Simulation summary

According to r²SCAN+SOC, a zirconium-for-niobium substitution (ZrNb) in tetragonal Hf2NbSb (space group P4/mmm) (1 in 8) has a substitution energy of 0.03 eV.
At the DFT-r2SCAN level, the (100) face of orthorhombic Sr3In2Sn2 (space group Immm) (11.4 Å film) shows a surface energy of 0.80 J/m².
According to DFT-HSE06, the (010) face of orthorhombic Ag2CuAl4 (space group Imm2) (5.8 Å film) (remark: doubtful: the cell's symmetry or starting geometry may have kept it from a lower structure) has a work function of 4.45 eV.
According to DFT (LDA), the (10-10) surface of Ti3MoAl2 (space group P-3m1) (15.4 Å film) has a density of states within about 0.2 eV of the Fermi level of 0.712 states/eV per atom.